Simulation summary

crystal	symmetry	case	functional	remark	result
m-ZrO2	-	O self-interstitial next to a Nb-on-Zr substitution, charge -2, spin 1/2, about C1 symmetry, nucleus: Nb with 8 O at 2.04 to 2.39 Å, part of the defect and with the most spin	PBEsol on HSE06 geometries	not checked against measurements	⁹³Nb quadrupolar coupling constant (C_Q) 68.6 MHz
monoclinic HfO2	P21/c, monoclinic	Nb-on-Hf substitution next to a La-on-Hf substitution, charge +2, spin 1, about C1 symmetry, nucleus: Nb with 7 O at 1.87 to 2.27 Å, part of the defect, 7.77 Å from the atom with the most spin	HSE	not checked against measurements; the sign means little, as η is near 1	⁹³Nb quadrupolar coupling constant (C_Q) 74.2 MHz; asymmetry parameter η 0.93